cadmium silicon phosphide in I-42d, +0.5% uniaxial strain along [100] / r²SCAN+D3(BJ) / atomic volume 21.0 Å3/atom
Ag2Pb2BrCl5 in Cm / PET-MAD-S 1.6 (machine-learned potential) / atomic volume 33.2 Å3/atom
Zr2WSi6 in C222 / DFT-PBEsol / atomic volume 15.1 Å3/atom
NbAuAl2 in P4/mmm / hybrid DFT (HSE06) / atomic volume 16.3 Å3/atom
Sc2O2BrI in P4mm / r²SCAN+D3(BJ) / atomic volume 19.4 Å3/atom
Si2CN4 in Aea2 / SevenNet-0+D3(BJ) (machine-learned potential) / atomic volume 13.3 Å3/atom
MgZn2SbAs in C2/m / SevenNet-0 (machine-learned potential) / atomic volume 22.1 Å3/atom
In3AlAs2Sb2 in P3m1, -1% uniaxial strain along [0001] / HSEsol / atomic volume 29.1 Å3/atom